At the MACE-MPA-0 (machine-learned potential) level, Mg2TeSe (P-4m2) shows an energy of mixing from MgTe and MgSe in the F-43m structure of 16.98 meV/atom.